Compound	Symmetry	Case	Method	Remark	Result
gaseous TeO(OH)	-	name: hydroxooxotellurium	binary-encounter-Bethe (BEB) theory on G0W0 levels//ωB97X-D3(BJ)	this method missed its lab check	peak total electron-impact ionization cross section 8.25 Å²
SiO₂/4H-SiC (polar faces)	-	C atom (bonded to 4 Si at 1.79 to 1.86 Å; 2.8 Å from the defect's centre; 1.6 Å into the 4H-SiC from the interface at the Si face (0001) of 4H-SiC) at interstitial H (charge 0; spin moment 1 μB; 1.2 Å into the amorphous SiO2 from the interface at the Si face (0001) of 4H-SiC) in a stack	DFT-HSE06	one small model of the interface	intrinsic-atomic-orbital (IAO) charge of C (ground state) -1.09 e
C	Fd-3m	As on C's site next to a vacancy of C, net spin 1 μB at charge 0 and 0 μB at charge -1	DD-r2SCAN	such values missed their lab check	relaxation energy (charge 0, from the geometry of charge -1) 0.09 eV; Huang Rhys factor (charge 0, from the geometry of charge -1) 0.83; effective phonon energy (charge 0, along the 0/-1 configuration coordinate) 105 meV; relaxation energy (charge -1, from the geometry of charge 0) 0.09 eV; Huang Rhys factor (charge -1, from the geometry of charge 0) 0.83; effective phonon energy (charge -1, along the 0/-1 configuration coordinate) 109 meV
InGaZnO₄ with an amorphous structure	-	reaction Zn-O + H2 → Zn-H + H-O of one molecule with one Zn-O bond, for one 2.05 Å bond chosen for a low-energy transition state, attacked Zn bonded to 4 O, leaving O bonded to 2 Ga and 2 Zn at 99°, 113° and 126° to that bond	PBE0-D3(BJ) on r2SCAN+rVV10 geometries	the same calculation in r2SCAN+rVV10 missed its lab check on reaction energies; a learned potential made the glass; other bonds change too; the search is unsure in glasses with a metal; reducing the cations instead may be far more favourable	reaction energy (from the free gas and the empty glass, negative if favourable) 0.63 eV